First-principles data

Task: estimate the r²SCAN result for CaNi2Si in R-3m, no. 166.
Answer: formation enthalpy -0.5 eV per atom